Computed values

When gaseous Rh(OH)2F4 is calculated with r²SCAN-D4//ωB97X-D3(BJ) (remark: the doublet is spin-contaminated, so the true gap may be twice this), the energy of the doublet relative to the quartet is 44.9 kJ/mol.